Within MACE-MPA-0 (machine-learned potential), the (11-20) face of CrB2 (space group R-3m) (film thickness 8.7 Å) is found to have a γ_surf of 2.9 J m-2.

Cd substituting for Mg in MgHg2Zn2Se5 (space group I-4m2) (1 in 5) was studied in GGA-PBEsol, where its substitution energy equals 1.3 eV.